Calculations on an O atom (neighbours Ga at 1.80 Å (which has 4 O), Ga at 1.89 Å (6 O), Ga at 2.14 Å (6 O)) in amorphous Ga2O3 (defect-free, quenched sample 4, 1 eV broadening, energy scale calibrated to ZnO's measured peak) with LAK with a full core hole on r2SCAN geometries (remark: such values missed their lab check; a learned potential made the glass) yield an onset of the O K-edge absorption (where the cross-section reaches 0.25 Mb) of 532.37 eV, a centroid of the O K-edge absorption (over 528 to 548 eV) of 538.72 eV, a peak energy of the O K-edge absorption (1st of 2 peaks) of 534.6 eV and a peak energy of the O K-edge absorption (2nd of 2 peaks) of 539.0 eV.

Calculations on an O atom (neighbours Zn at 1.97 Å (which has 4 O), Ga at 2.01 Å (6 O), In at 2.11 Å (5 O), In at 2.54 Å (5 O)) in glassy InGaZnO4 (quenched structure 5, no defects, broadening of 1 eV, energy axis shifted so the ZnO peak matches experiment) with r2SCAN with half a core hole (remark: such values missed their lab check; a learned potential made the glass) yield an onset of the O K-edge absorption (where the cross-section reaches 0.25 Mb) of 531.58 eV, a centroid of the O K-edge absorption (over 528 to 548 eV) of 538.64 eV, a peak energy of the O K-edge absorption (1st of 3 peaks) of 532.9 eV, a peak energy of the O K-edge absorption (2nd of 3 peaks) of 535.0 eV and a peak energy of the O K-edge absorption (3rd of 3 peaks) of 538.5 eV.

Calculations on an O atom (neighbours Ga at 1.83 Å (which has 4 O), Ga at 1.85 Å (4 O), Ga at 2.05 Å (6 O)) in amorphous In-Ga-Zn oxide (In:Ga:Zn = 1:3:6) (defect-free, quenched sample 3, 1 eV broadening, energy scale calibrated to ZnO's measured peak) with r2SCAN with a full core hole (remark: such values missed their lab check; a learned potential made the glass) yield an onset of the O K-edge absorption (where the cross-section reaches 0.25 Mb) of 532.53 eV, a centroid of the O K-edge absorption (over 528 to 548 eV) of 538.68 eV, a peak energy of the O K-edge absorption (1st of 3 peaks) of 535.5 eV, a peak energy of the O K-edge absorption (2nd of 3 peaks) of 537.8 eV and a peak energy of the O K-edge absorption (3rd of 3 peaks) of 546.8 eV.

Calculations on an O atom (neighbours Ga at 1.84 Å (which has 5 O), Zn at 1.91 Å (4 O), Zn at 1.97 Å (4 O)) in amorphous In-Ga-Zn-O (In:Ga:Zn = 1:1:2) (quenched structure 3, no defects, broadening of 1 eV, energy axis shifted so the ZnO peak matches experiment) with r2SCAN with a full core hole (remark: such values missed their lab check; a learned potential made the glass) yield an onset of the O K-edge absorption (where the cross-section reaches 0.25 Mb) of 532.10 eV, a centroid of the O K-edge absorption (over 528 to 548 eV) of 538.75 eV, a peak energy of the O K-edge absorption (1st of 2 peaks) of 534.0 eV and a peak energy of the O K-edge absorption (2nd of 2 peaks) of 537.3 eV.

Calculations on an O atom (neighbours Ga at 1.87 Å (which has 5 O), In at 2.09 Å (6 O), In at 2.19 Å (5 O)) in amorphous In-Ga-Zn-O (In:Ga:Zn = 10:1:1) (quenched structure 3, no defects, broadening of 1 eV, energy axis shifted so the ZnO peak matches experiment) with LAK with a full core hole on r2SCAN geometries (remark: such values missed their lab check; a learned potential made the glass) yield an onset of the O K-edge absorption (where the cross-section reaches 0.25 Mb) of 531.65 eV, a centroid of the O K-edge absorption (over 528 to 548 eV) of 538.51 eV, a peak energy of the O K-edge absorption (1st of 2 peaks) of 534.2 eV and a peak energy of the O K-edge absorption (2nd of 2 peaks) of 539.2 eV.

Calculations on an O atom (neighbours Zn at 1.94 Å (which has 4 O), In at 2.14 Å (6 O), In at 2.22 Å (5 O), Ga at 2.24 Å (5 O)) in amorphous In-Ga-Zn-O (In:Ga:Zn = 2:2:1) (quenched structure 1, no defects, broadening of 1 eV, energy axis shifted so the ZnO peak matches experiment) with r2SCAN with a full core hole (remark: such values missed their lab check; a learned potential made the glass) yield an onset of the O K-edge absorption (where the cross-section reaches 0.25 Mb) of 531.63 eV, a centroid of the O K-edge absorption (over 528 to 548 eV) of 538.20 eV, a peak energy of the O K-edge absorption (1st of 4 peaks) of 533.4 eV, a peak energy of the O K-edge absorption (2nd of 4 peaks) of 536.7 eV, a peak energy of the O K-edge absorption (3rd of 4 peaks) of 539.5 eV and a peak energy of the O K-edge absorption (4th of 4 peaks) of 544.4 eV.

With r2SCAN with a full core hole, we obtain for an O atom (neighbours In at 2.12 Å (which has 5 O), In at 2.13 Å (5 O), In at 2.19 Å (6 O), In at 2.26 Å (6 O)) in glassy In2O3 (quenched structure 4, no defects, broadening of 1 eV, energy axis shifted so the ZnO peak matches experiment) (remark: such values missed their lab check; a learned potential made the glass) an onset of the O K-edge absorption (where the cross-section reaches 0.25 Mb) of 531.82 eV, a centroid of the O K-edge absorption (over 528 to 548 eV) of 538.14 eV, a peak energy of the O K-edge absorption (1st of 3 peaks) of 533.5 eV, a peak energy of the O K-edge absorption (2nd of 3 peaks) of 538.2 eV and a peak energy of the O K-edge absorption (3rd of 3 peaks) of 546.0 eV.

Calculations on an O atom (neighbours Zn at 2.05 Å (which has 4 O), In at 2.14 Å (5 O), In at 2.17 Å (6 O), In at 2.27 Å (5 O); 2.54 Å from the defect) at an O vacancy (charge 0; the missing O was bonded to 3 In and 1 Zn; nearest metals In at 1.7 Å, In at 2.1 Å, Zn at 2.4 Å, In at 2.7 Å and Zn at 3.1 Å) in amorphous In-Ga-Zn oxide (In:Ga:Zn = 4:2:3) (1 eV broadening, energy scale calibrated to ZnO's measured peak) with r2SCAN with half a core hole (remark: such values missed their lab check; a learned potential made the glass; it may ionize in a larger cell) yield an onset of the O K-edge absorption (where the cross-section reaches 0.25 Mb) of 531.05 eV, a centroid of the O K-edge absorption (over 528 to 548 eV) of 538.33 eV, a peak energy of the O K-edge absorption (1st of 3 peaks) of 533.4 eV, a peak energy of the O K-edge absorption (2nd of 3 peaks) of 538.6 eV and a peak energy of the O K-edge absorption (3rd of 3 peaks) of 541.8 eV.

Calculations on an O atom (neighbours Zn at 1.91 Å (which has 4 O), In at 2.03 Å (4 O), In at 2.12 Å (5 O)) in amorphous In-Ga-Zn-O (In:Ga:Zn = 3:1:2) (quenched structure 3, no defects, broadening of 1 eV, energy axis shifted so the ZnO peak matches experiment) with LAK with a full core hole on r2SCAN geometries (remark: such values missed their lab check; a learned potential made the glass) yield an onset of the O K-edge absorption (where the cross-section reaches 0.25 Mb) of 531.42 eV, a centroid of the O K-edge absorption (over 528 to 548 eV) of 538.32 eV, a peak energy of the O K-edge absorption (1st of 2 peaks) of 533.3 eV and a peak energy of the O K-edge absorption (2nd of 2 peaks) of 535.7 eV.

With LAK with a full core hole on r2SCAN geometries, we obtain for an O atom (neighbours Zn at 1.95 Å (which has 4 O), Zn at 2.03 Å (4 O), Zn at 2.10 Å (4 O), In at 2.12 Å (4 O); 2.12 Å from the defect) at an O vacancy (charge +2; the missing O was bonded to 2 In and 2 Zn; nearest metals Zn at 2.0 Å, Zn at 2.4 Å, In at 2.4 Å, In at 2.7 Å and Zn at 3.0 Å) in amorphous In-Ga-Zn oxide (In:Ga:Zn = 5:1:6) (1 eV broadening, energy scale calibrated to ZnO's measured peak) (remark: such values missed their lab check; a learned potential made the glass) an onset of the O K-edge absorption (where the cross-section reaches 0.25 Mb) of 531.44 eV, a centroid of the O K-edge absorption (over 528 to 548 eV) of 538.33 eV, a peak energy of the O K-edge absorption (1st of 4 peaks) of 533.6 eV, a peak energy of the O K-edge absorption (2nd of 4 peaks) of 535.5 eV, a peak energy of the O K-edge absorption (3rd of 4 peaks) of 537.5 eV and a peak energy of the O K-edge absorption (4th of 4 peaks) of 541.0 eV.

Calculations on an O atom (neighbours Zn at 1.93 Å (which has 5 O), In at 1.99 Å (5 O), In at 2.11 Å (6 O)) in amorphous In-Zn oxide (In:Zn = 1:1) (defect-free, quenched sample 3, 1 eV broadening, energy scale calibrated to ZnO's measured peak) with r2SCAN with half a core hole (remark: such values missed their lab check; a learned potential made the glass) yield an onset of the O K-edge absorption (where the cross-section reaches 0.25 Mb) of 531.17 eV, a centroid of the O K-edge absorption (over 528 to 548 eV) of 538.58 eV, a peak energy of the O K-edge absorption (1st of 4 peaks) of 533.5 eV, a peak energy of the O K-edge absorption (2nd of 4 peaks) of 538.1 eV, a peak energy of the O K-edge absorption (3rd of 4 peaks) of 540.8 eV and a peak energy of the O K-edge absorption (4th of 4 peaks) of 546.4 eV.

Calculations on an O atom (neighbours Ga at 1.81 Å (which has 4 O), In at 2.11 Å (5 O), In at 2.24 Å (6 O)) in amorphous In-Ga-Zn-O (In:Ga:Zn = 1:3:2) (quenched structure 4, no defects, broadening of 1 eV, energy axis shifted so the ZnO peak matches experiment) with r2SCAN with a full core hole (remark: such values missed their lab check; a learned potential made the glass) yield an onset of the O K-edge absorption (where the cross-section reaches 0.25 Mb) of 531.27 eV, a centroid of the O K-edge absorption (over 528 to 548 eV) of 538.20 eV, a peak energy of the O K-edge absorption (1st of 4 peaks) of 533.6 eV, a peak energy of the O K-edge absorption (2nd of 4 peaks) of 536.7 eV, a peak energy of the O K-edge absorption (3rd of 4 peaks) of 539.3 eV and a peak energy of the O K-edge absorption (4th of 4 peaks) of 543.6 eV.

With LAK with a full core hole on r2SCAN geometries, we obtain for an O atom (neighbours Zn at 1.95 Å (which has 4 O), Ga at 2.06 Å (5 O), In at 2.10 Å (5 O), In at 2.34 Å (6 O)) in amorphous In-Ga-Zn-O (In:Ga:Zn = 5:1:3) (quenched structure 4, no defects, broadening of 1 eV, energy axis shifted so the ZnO peak matches experiment) (remark: such values missed their lab check; a learned potential made the glass) an onset of the O K-edge absorption (where the cross-section reaches 0.25 Mb) of 531.76 eV, a centroid of the O K-edge absorption (over 528 to 548 eV) of 538.43 eV, a peak energy of the O K-edge absorption (1st of 3 peaks) of 534.2 eV, a peak energy of the O K-edge absorption (2nd of 3 peaks) of 538.4 eV and a peak energy of the O K-edge absorption (3rd of 3 peaks) of 544.3 eV.

With r2SCAN with half a core hole, we obtain for an O atom (neighbours Ga at 1.88 Å (which has 4 O), Zn at 1.94 Å (4 O), Zn at 2.03 Å (4 O), Ga at 2.23 Å (5 O)) in amorphous In-Ga-Zn-O (In:Ga:Zn = 2:1:1) (quenched structure 1, no defects, broadening of 1 eV, energy axis shifted so the ZnO peak matches experiment) (remark: such values missed their lab check; a learned potential made the glass) an onset of the O K-edge absorption (where the cross-section reaches 0.25 Mb) of 532.79 eV, a centroid of the O K-edge absorption (over 528 to 548 eV) of 538.66 eV, a peak energy of the O K-edge absorption (1st of 2 peaks) of 535.0 eV and a peak energy of the O K-edge absorption (2nd of 2 peaks) of 537.6 eV.

With LAK with a full core hole on r2SCAN geometries, we obtain for an O atom (neighbours Zn at 2.02 Å (which has 4 O), Zn at 2.04 Å (4 O), In at 2.13 Å (5 O), In at 2.57 Å (6 O), In at 2.62 Å (5 O); 1.77 Å from the defect) at an O vacancy (charge +2; the missing O was bonded to 3 In and 1 Zn; nearest metals In at 2.0 Å, In at 2.2 Å, In at 2.6 Å, Zn at 2.8 Å and Zn at 2.9 Å) in amorphous indium-zinc oxide (1:3 In:Zn) (broadening of 1 eV, energy axis shifted so the ZnO peak matches experiment) (remark: such values missed their lab check; a learned potential made the glass; includes a lasting rearrangement of the glass) an onset of the O K-edge absorption (where the cross-section reaches 0.25 Mb) of 531.02 eV, a centroid of the O K-edge absorption (over 528 to 548 eV) of 538.39 eV, a peak energy of the O K-edge absorption (1st of 3 peaks) of 532.5 eV, a peak energy of the O K-edge absorption (2nd of 3 peaks) of 537.4 eV and a peak energy of the O K-edge absorption (3rd of 3 peaks) of 547.2 eV.

Calculations on an O atom (neighbours Ga at 1.85 Å (which has 4 O), Ga at 1.87 Å (4 O), In at 2.14 Å (5 O)) in amorphous In-Ga-Zn-O (In:Ga:Zn = 1:2:1) (quenched structure 1, no defects, broadening of 1 eV, energy axis shifted so the ZnO peak matches experiment) with LAK with a full core hole on r2SCAN geometries (remark: such values missed their lab check; a learned potential made the glass) yield an onset of the O K-edge absorption (where the cross-section reaches 0.25 Mb) of 532.68 eV, a centroid of the O K-edge absorption (over 528 to 548 eV) of 538.27 eV and a peak energy of the O K-edge absorption (the only peak) of 535.8 eV.

With r2SCAN with a full core hole, we obtain for an O atom (neighbours In at 2.13 Å (which has 5 O), In at 2.20 Å (6 O), In at 2.22 Å (5 O), In at 2.52 Å (6 O); 2.34 Å from the defect) at an O vacancy (charge +2; the missing O was bonded to 3 In and 1 Zn; nearest metals In at 2.1 Å, Zn at 2.1 Å, In at 2.3 Å, In at 2.7 Å and In at 3.3 Å) in amorphous In-Ga-Zn-O (In:Ga:Zn = 2:1:2) (broadening of 1 eV, energy axis shifted so the ZnO peak matches experiment) (remark: such values missed their lab check; a learned potential made the glass) an onset of the O K-edge absorption (where the cross-section reaches 0.25 Mb) of 530.96 eV, a centroid of the O K-edge absorption (over 528 to 548 eV) of 538.20 eV, a peak energy of the O K-edge absorption (1st of 4 peaks) of 532.7 eV, a peak energy of the O K-edge absorption (2nd of 4 peaks) of 535.5 eV, a peak energy of the O K-edge absorption (3rd of 4 peaks) of 538.4 eV and a peak energy of the O K-edge absorption (4th of 4 peaks) of 543.0 eV.

With r2SCAN with half a core hole, we obtain for an O atom (neighbours Ga at 1.92 Å (which has 5 O), In at 2.15 Å (6 O), In at 2.22 Å (6 O), In at 2.28 Å (6 O)) in amorphous In-Ga oxide (In:Ga = 1:1) (defect-free, quenched sample 1, 1 eV broadening, energy scale calibrated to ZnO's measured peak) (remark: such values missed their lab check; a learned potential made the glass) an onset of the O K-edge absorption (where the cross-section reaches 0.25 Mb) of 531.62 eV, a centroid of the O K-edge absorption (over 528 to 548 eV) of 538.82 eV, a peak energy of the O K-edge absorption (1st of 3 peaks) of 533.4 eV, a peak energy of the O K-edge absorption (2nd of 3 peaks) of 536.0 eV and a peak energy of the O K-edge absorption (3rd of 3 peaks) of 539.5 eV.

With r2SCAN with half a core hole, we obtain for an O atom (of a hydroxyl; neighbours In at 2.21 Å (which has 6 O), In at 2.25 Å (6 O), In at 2.41 Å (7 O); H at 0.973 Å; 0.97 Å from the defect) at interstitial H (charge +1; as a hydroxyl; nearest metals In at 2.7 Å, In at 2.8 Å, In at 2.8 Å, Ga at 3.0 Å and In at 3.2 Å) in amorphous indium-gallium oxide (3:1 In:Ga) (broadening of 1 eV, energy axis shifted so the ZnO peak matches experiment) (remark: such values missed their lab check; a learned potential made the glass; includes a lasting rearrangement of the glass) an onset of the O K-edge absorption (where the cross-section reaches 0.25 Mb) of 533.56 eV, a centroid of the O K-edge absorption (over 528 to 548 eV) of 539.64 eV, a peak energy of the O K-edge absorption (1st of 3 peaks) of 535.6 eV, a peak energy of the O K-edge absorption (2nd of 3 peaks) of 538.1 eV and a peak energy of the O K-edge absorption (3rd of 3 peaks) of 539.8 eV.